Simulation summary

* gaseous PO2(OH), name: hydroxodioxophosphorus: ωB97M-V//ωB97X-D3(BJ) O(2p) character of the hole left by vertical ionisation 97 %, rms radius of the hole orbital for vertical ionization 1.6 Å
* gaseous SnCl2(OH)2, name: dichlorodihydroxotin: ωB97M-V//ωB97X-D3(BJ) O(2p) character of the hole left by vertical ionisation 79 %, Cl(3p) character of the hole left by vertical ionisation 19 %, rms radius of the hole orbital for vertical ionization 2.1 Å
* gaseous GeMe3(OCH2CF3), name: trimethyl(2,2,2-trifluoroethoxy)germane: ωB97M-V//ωB97X-D3(BJ) O(2p) character of the hole left by vertical ionisation 48 %, C(2p) character of the hole left by vertical ionisation 35 %, H(1s) character of the hole left by vertical ionisation 6 %, rms radius of the hole orbital for vertical ionization 2.0 Å